Computed values

formula	symmetry	theory	magnetic moment [μB/atom]
hexagonal CaIr3Ga2	P6/mmm, No. 191	r²SCAN	0.0
cubic ordered Cd0.75Zn0.25Se	P-43m, No. 215	r2SCAN+rVV10	0.0
orthorhombic Pb2ScSbO6	Imm2, No. 44	r²SCAN	0.0
cubic Cs2RbScF6	Fm-3m, No. 225	r²SCAN	0.0